the first intermediate in the aqueous cleavage of the Ti-N bond of Ti(OOH)(OH)2-NHTi(OH)3 (a cluster model of titanium nitride in peroxide) by H2O2 (keeping its O-O bond), 3 further explicit waters, etchant at 1 mol/L, a path on which the metal first binds the new group; at this point: with the bond whole and a new group other than water on the metal / B3LYP-D4/C-PCM / length of the Ti–N bond to the leaving group 2.114 Å
gas-phase reaction Ti(N(CH3)2)4 + cyclo[NHSiH2NHSiH2] → Ti(NHSiH2NHSiH2N(CH3)2)(N(CH3)2)3, second reactant: a molecular model of a silazane ring of two Si; surface modeled: silicon nitride / ωB97X-D3(BJ) / titanium–nitrogen distance across the broken bond in the product 4.27 Å / residual Ti···N Mayer bond order in the product after cleavage of that bond 0.00 / distance between the newly bonded Ti and N atoms in the product 1.95 Å / Ti–N Mayer bond order in the product (new bond) 0.90 / distance between the newly bonded Si and N atoms in the product 1.72 Å / Si–N Mayer bond order in the product (new bond) 1.07